OH-terminated amorphous SiO₂ (4.1 OH nm⁻²), reaction O-H* + Ru(acac)2(CO)2 → O-Ru(acac)(CO)2* + Hacac (Ru(acac)2(CO)2 = bis(acetylacetonato)dicarbonylruthenium), 1.45 nm² surface unit cell, gas-phase pressure of 10 Pa | transition-state theory on rev-vdW-DF2//r²SCAN+rVV10 (remark: this method missed its lab check on sticking probabilities; an approximate top, which may be no true saddle; crowded by its periodic images; one patch of a glass that a learned potential made; the product can fall back, so it assumes a further step that takes 1 s; the saddle may be that of another motion; the slab has a lower form) | lg(r_net / s⁻¹) per site, competing pathways excluded, T = 150 °C -8.6 | lg(r_net / s⁻¹) per site, competing pathways excluded, T = 250 °C -7.4 | lg(r_net / s⁻¹) per site, competing pathways excluded, T = 350 °C -5.9 | lg(r_net / s⁻¹) per site, competing pathways excluded, T = 450 °C -4.9